Simulation summary

Q: What does PBEsol ΔSCF on r2SCAN+rVV10 geometries give for a C atom (in C6H19GaN3; bonded to 3 H and N; C-N 1.48 Å; one of 2 alike) of reacted Ga(NMe2)3 (turned into C6H19GaN3 (with H from the slab, on O)) on α-cristobalite SiO2(101) slab with single (Q3) silanols at a coverage of 4.9 nm⁻² (adsorption density 0.61 nm⁻²) (remark: its lab check passed, but had no case like this; other products may be lower)?
A: The C 1s core-level binding energy (CLBE, from the surface's pre-adsorption vacuum level, aligned to one measured peak) is 291.80 eV.